DFT results

crystal & symmetry & system & theory & remark & result & expt. \\
\hline
In₅As₂Sb₃ & #8 & neutral antimony vacancy (VSb) (site 1 of 3), supercell of 30 atoms & BLYP & doubtful & net spin magnetization integrated over the cell 0.004 μB; largest local magnetic moment (spin contribution) 0.001 μB & - \\
zinc-blende AlN(110) surface & - & 15.5 Å thick layer & DFT (PBEsol) & - & EA 2.96 eV & AlN (wurtzite, P63mc): electron affinity = 1.9 eV (298 K) \\
Tl2VCS & P-6m2 & (11-20) surface, 6.9 Å film & DFT (LDA) & - & largest local magnetic moment (spin contribution) 1.208 μB & - \\
In₂GaAlAs₄(010) surface & #8 & 8.4 Å thick layer & LAK & doubtful: it includes the strain energy of another functional's geometry & surface energy σ 0.64 J/m^2 & - \\
ZrHfN2 & P4/mmm & - & DFT (LDA) & - & D(E) averaged from about 0.2 eV below to about 0.2 eV above EF 0.293 states/eV per atom; mean Fermi speed 10.72 10⁵ m/s & - \\
Sb₆SSe₄Te₄ & #8 & freestanding sheet, 1 monolayer & r²SCAN+D3(BJ)+SOC & doubtful: it includes the strain energy of another functional's geometry & ΔHf -0.15 eV per atom & - \\
Mg₃FeF₈ & #65 & - & hybrid DFT (HSE06) & - & calculated ε(lowest unoccupied) − ε(highest occupied) 4.393 eV; largest local magnetic moment (spin contribution) 3.739 μB & - \\
MgCdZn₂O₄ & #6 & - & DFT (PBE) & - & conduction-band effective mass 0.19 m_0 & - \\
Pb₃SnO₄ & #25 & freestanding sheet, 2L & HSE06@PBE & - & calculated Eg 2.24 eV & - \\
Hf₂ZrSe₄Te₂ & #12 & - & r²SCAN+D3(BJ) & - & average distance between Hf and its 6 nearest neighbours 2.769 Å & - \\
Al₃GaTe₂Se₂ & - & freestanding sheet & PET-OMAD-S (machine-learned potential) & - & mixing energy relative to isostructural Al₂TeSe and Ga₂TeSe sheets 9.487 meV atom⁻¹ & - \\
NbAs & #109 & substitutional zirconium impurity at the niobium site (ZrNb), 1/18 substitution & PET-OMat-S (machine-learned potential) & - & substitution energy E_sub -0.78 eV & - \\
HfZrO₄ & #11 & - & DFT (PBE) & - & unit-cell edge length a 5.262 Å; b-axis length 3.606 Å; lattice parameter c 7.208 Å; crystal density 8.104 g/cm3; ⟨dNN⟩ 2.066 Å; β (conventional cell) 90.02 degrees & - \\
A15 Nb3Al & Pm-3n & - & SevenNet-0 (machine-learned potential) & - & cell volume per atom 17.7 Å³ per atom & - \\
Pt₂CdGa₃ & #224 & - & PET-OMAD-S (machine-learned potential) & - & cell volume per atom 18.4 Å³ per atom & - \\
r-BN & - & - & DFT (LDA) & - & conduction-band effective mass 0.49 m_0 & - \\